Simulation summary

[HSE06] Sc2Se (P6_3/mmc), Cl_Se center, site fraction 1/8: near-Fermi-level density of states (DOS, window half-width ≈ 0.4 eV) = 1.026 states/eV per atom